Calculated properties

We ran HSE06 on a neutral F interstitial in CsHgAlF6 [P312] (27-atom cell) and found that its calculated widest gap near the Fermi level is 4.358 eV, its calculated gap between filled and empty levels is 0.912 eV, its net spin moment of the cell is 1 μB and its largest spin moment on one atom is 0.485 μB.

We ran HSE06 on Pb₂InGa₃O₈ [R-3m, rhombohedral] and found that its formation energy is -1.54 eV/atom.